{"compound": "O interstitial in an amorphous Ga-Zn mixed oxide (Ga:Zn = 2:1 by moles of metal)", "system": "at a site where it rests at charge 0 as a peroxide ion, with O bonded to Ga at 1.89 Å, Ga at 2.00 Å, Zn at 2.45 Å, and O bonded to Zn at 1.97 Å, Ga at 2.07 Å, Fermi level at the conduction band minimum, against ½O2", "method": "r2SCAN meta-GGA", "remark": "a learned potential made the glass; not checked against measurements, and a related check on crystals missed; a single hole may be bound too weakly; one site in one model", "E_form, charge state -1 [eV]": -0.19}
{"compound": "near-interface Mo vacancy in the amorphous HfO2/monolayer MoS2 stack", "system": "3.0 Å into the monolayer MoS2 from interface 1, at a site bonded to 6 S, Fermi level at the VBM of monolayer MoS2, against bcc Mo", "method": "HISS", "remark": "one site in one model; the carrier is trapped on other atoms nearby; a hybrid's energy for a metal is a doubtful reference; not checked against measurements", "E_form(q = -1) [eV]": 8.73}
{"compound": "atomic Si on Rh(100)", "method": "r²SCAN+rVV10//rev-vdW-DF2", "remark": "the same calculation in rev-vdW-DF2 missed its lab check", "formation energy relative to SiH4(g) and H2(g) [eV]": -2.42}
{"compound": "Si-site vacancy close to the SiO2/Si0.5Ge0.5(001) interface with relaxed Si0.5Ge0.5", "system": "8.9 Å from interface 2 on the Si0.5Ge0.5 side, 2×Ge + 2×Si neighbours, εF at the Si0.5Ge0.5 VBM, vs. Si", "method": "r2SCAN meta-GGA", "remark": "one site in one model; not converged with the cell's size; not checked against measurements", "E_form(q = -1) [eV]": 3.69}
{"compound": "CH3CH2O adsorbed on Ru(0001) precovered with 4.9 C2H5 per nm²", "system": "1.02 nm² cell", "method": "r²SCAN+rVV10//rev-vdW-DF2", "remark": "the same calculation in rev-vdW-DF2 missed its lab check on clean surfaces; the layer has a lower arrangement that the search missed; the search may have missed a lower arrangement of the layer", "formation energy referenced to gas-phase CH4, H2O and H2 [eV]": 1.09, "shift in adsorption energy vs. the clean surface (positive if weaker) [eV]": 0.37}
{"compound": "CH2OH on Ir(211) with 1.6 hfac nm⁻² preadsorbed", "system": "1.82 nm² cell, hfac: hexafluoroacetylacetonate", "method": "optB88-vdW//rev-vdW-DF2", "remark": "the same calculation in rev-vdW-DF2 missed its lab check on clean surfaces", "formation energy referenced to gas-phase CH4, H2O and H2 [eV]": -0.09}
{"compound": "Al(Me-amd)Cl adsorbed on Al-terminated Ni2Al3(10-11)", "system": "Me-amd: N,N'-dimethylacetamidinate", "method": "r²SCAN+rVV10//rev-vdW-DF2", "remark": "the same calculation in rev-vdW-DF2 missed its lab check", "formation energy referenced to solid Al and gas-phase CH4, NH3, HCl and H2 [eV]": 0.37}
{"compound": "Rh(C2H4) on the Al-precovered (11.9 atoms nm⁻²), Al/Rh-terminated RhAl(110) surface", "system": "surface cell area 1.01 nm²", "method": "r²SCAN+rVV10//rev-vdW-DF2", "remark": "the same calculation in rev-vdW-DF2 missed its lab check on clean surfaces", "formation energy w.r.t. Rh(s) + CH4(g) + H2(g) [eV]": -0.06, "shift in adsorption energy vs. the clean surface (positive if weaker) [eV]": -2.17}
{"compound": "near-interface V_Ga for SiO2 on polar-face Al0.25Ga0.75N", "system": "5.8 Å into the Al0.25Ga0.75N from interface 1, the metal face, (0001), of Al0.25Ga0.75N against SiO2, at a site bonded to 4 N, Fermi level at the VBM of Al0.25Ga0.75N, against α-Ga", "method": "HSE06 hybrid DFT", "remark": "one site in one model; a broken-symmetry spin state; a hybrid's energy for a metal is a doubtful reference; not checked against measurements", "E_form(q = +1) [eV]": 6.98, "E_form(q = 0) [eV]": 7.62}
{"compound": "Cu(P(CH3)3)Cp adsorbed on Al/Cu-terminated η2-CuAl(001) (axes b < c < a)", "method": "r²SCAN+rVV10//rev-vdW-DF2", "remark": "the same calculation in rev-vdW-DF2 missed its lab check", "formation energy (against Cu(P(CH3)3)Cp(g)) [eV]": -2.04, "ΔE_form (ref. Cu(s), CH4(g), PH3(g), H2(g)) [eV]": 6.54}
{"compound": "CH3CH(CH3)NCCH3 adsorbed on Co/Si-terminated CoSi2(110)", "method": "RPBE//rev-vdW-DF2", "remark": "the same calculation in rev-vdW-DF2 missed its lab check", "formation energy referenced to gas-phase CH4, NH3 and H2 [eV]": 4.97}
{"compound": "interstitial hydrogen near the interface between amorphous Al2O3 and bixbyite In2O3(001)", "system": "2.6 Å into the bixbyite In2O3 from interface 2, bonded to 1 O at charge +1, bonded to 1 Al + 1 In at charge -1, Fermi level at the VBM of bixbyite In2O3, against H2 molecules", "method": "r2SCAN meta-GGA", "remark": "one site in one model; not checked against measurements", "E_form(q = +1) [eV]": -2.00, "E_form(q = 0) [eV]": 2.49}